Calculated properties

Q: What does r2SCAN give for PaO2Cl (P-3m1)?
A: The E_f is -3.35 eV per atom.

Q: What does r2SCAN+rVV10 give for K3As7 (P-3)?
A: The magnetization M is 0.00 μ_B/atom.

Task: estimate the HSE06 result for Ba2CuNbO6 (Fm-3m).
Answer: computed smallest valence-to-conduction band separation at the same k-point 2.09 eV

Q: What does HSE06 give for BaAgCuS2 (I-4m2)?
A: The computed Eg is 1.99 eV.

Q: What does r2SCAN give for NaRh6AlSi3 (P-6m2)?
A: The theoretical density is 7.89 g cm⁻³, the energy above the lowest-energy combination of other phases is 95 meV atom⁻¹, the cohesion energy is 5.38 eV per atom and the density of states at the Fermi level is 0.61 per eV per atom.

Q: What does DD-r2SCANH give for LiSi2BO6 (C2)?
A: The computed Eg is 9.84 eV.

Q: What does r2SCAN give for Cr2NH (P63/mmc)?
A: The V/N is 7.4 Å^3/atom.

Q: What does r2SCAN give for GdIr4Be (Cmmm)?
A: The G-modulus is 95 GPa and the Young's modulus E is 250 GPa.

Task: estimate the PBEsol result for Ta2Ni9Zn (P-3m1).
Answer: magnetization M 0.00 μ_B/atom

Task: estimate the r2SCAN result for LuPaRh2 (Fm-3m).
Answer: magnetization M 0.04 μ_B/atom

Q: What does r2SCAN+D4 give for NH4Se2Cl3 (P-1)?
A: The magnetization M is 0.00 μ_B/atom.

Task: estimate the rev-vdW-DF2 result for TaI2Br3 (Pmmn).
Answer: E_f -0.66 eV per atom

Task: estimate the HSEsol result for Be3P2 (I41/acd).
Answer: V/N 12.9 Å^3/atom

Q: What does HSEsol give for K5NaS3 (Imm2)?
A: The computed Eg is 3.28 eV.

Task: estimate the r2SCAN+U+rVV10 result for MnICl (Pmn21).
Answer: E_f -1.16 eV per atom

Task: estimate the HSE06 result for Sr2RhH5 (P4/nmm).
Answer: computed smallest valence-to-conduction band separation at the same k-point 1.26 eV